{"formula": "hydroxylated bixbyite In2O3(111), with 3.4 bridging OH per nm²", "case": "etch step *In + *OH + HF(g) + NH3(g) → *In-F + H2O(g) + NH3(g) (HF turning OH into H2O, with NH3 as the proton's relay), 1.78 nm² cell", "xc": "r2SCAN+rVV10", "vibrational zero-point term in the energy of co-adsorption of both unreacted molecules [eV]": 0.18, "zero-point contribution to ΔE_rxn from separated reactants to separated products [eV]": 0.02}
{"formula": "C2H4* → 2 CH2* on Al/Ru-terminated RuAl(110)", "xc": "optB88-vdW//rev-vdW-DF2", "remark": "not checked against measurements", "surface reaction energy ΔE, each adsorbate in its own cell [eV]": 0.33}
{"formula": "polar orthorhombic hafnium oxide", "sg": "Pca21", "case": "Mg-N pair (Mg_Hf–N_O), C1-symmetric defect at the 3-fold O site, q = +3", "xc": "RPBE at r2SCAN's lattice", "average distance between the defect N atom and 2 neighboring O atoms [angstrom]": 1.282}
{"formula": "magnesium oxide", "case": "Re-for-Mg substitution (Re_Mg), charge +2, spin 3/2, about Oh symmetry, nucleus: Re with 6 O at 2.04 Å, part of the defect and with the most spin", "xc": "HSE06 hybrid DFT", "remark": "transition-metal guests' couplings missed their lab check; the orbital term is left out, and may be large", "anisotropic ¹⁸⁷Re hyperfine constant b (A∥ = a + 2b) [MHz]": 0.00}
{"formula": "reaction MoH2Cp2* → MoH2(Cp)* + (Cp)* on Si-terminated tetragonal MoSi2(112) precovered with 4.8 CH3 per nm²", "case": "slab area 1.65 × 10⁻¹⁴ cm² per cell", "xc": "harmonic transition-state theory on optB88-vdW//rev-vdW-DF2", "remark": "the same calculation in rev-vdW-DF2 missed its lab check on clean surfaces' barriers; the surface itself rearranges; the layer rearranges into a higher form than its reference, and a lower one may exist; DFT didn't follow the whole path; may be too fast, as any rise to the separated fragments isn't counted", "log10 kf(200 °C) in s⁻¹": -15.2, "log10 kf(300 °C) in s⁻¹": -10.3, "log10 kf(400 °C) in s⁻¹": -6.9, "log10 of the reactive uptake coefficient at 300 °C, excluding site blocking by the layer": -22.6}
{"formula": "transition state of the gas-phase ligand exchange Ti(CH3)2Cp2 + Si2H6 → TiH(CH3)Cp2 + CH3SiH2SiH3", "case": "singlet pathway", "xc": "ωB97X-D3(BJ)", "length of the forming Si–C bond [angstrom]": 2.04, "MBO of the forming Si–C bond": 0.75}
{"formula": "amorphous indium gallium zinc oxide with an atomic ratio of In:Ga:Zn = 1:3:2", "case": "Zn atom (bonded to 4 O at 1.92 to 2.11 Å), sample 6, generated by quenching, no defect introduced", "xc": "r2SCAN meta-GGA", "remark": "such values missed their lab check; a learned potential made the glass", "⁶⁷Zn quadrupolar coupling constant C_Q [MHz]": 19.4, "electric field gradient asymmetry parameter": 0.47}
{"formula": "AlF3/α-AlF3(01-12) with one AlF3 unit added", "case": "reaction Al(NH2)3* → Al(NH2)3(g) at the added Al atom (originally bonded to 5 F), periodic surface cell, 1.92 nm² in area", "xc": "ωB97M-V//r2SCAN+rVV10", "remark": "not checked against measurements", "desorption energy of the volatile etch product [eV]": 4.94}